DFT results

Within PBEsol, 2H-silicon (+1.5% biaxial strain in the (10-10) plane) is found to have a bulk modulus B_0 of 84 GPa. In the lab, unstrained Si (Fd-3m) shows a bulk modulus of 97.9 GPa (298 K, adiabatic, Voigt-Reuss-Hill average).